Simulation summary

* hydrogenated amorphous carbon (a-C:H) with 36% H (modelled as C96H54), reaction C=C + HF → C(F)-CH of one molecule with one C=C bond, at one 1.32 Å bond picked as typical, with the attacked C bonded to 3 C, and the double bond's other C to 3 C at angles of 116° and 126° to the bond, with the molecule beside it, before it reacts: r2SCAN+rVV10 (remark: the glass is a bond-switching model) Bader charge of the attacked C 0.04 e, Bader charge of the double bond's other C -0.14 e, Bader charge of the molecule's F -0.80 e, Bader charge of the transferred H 0.74 e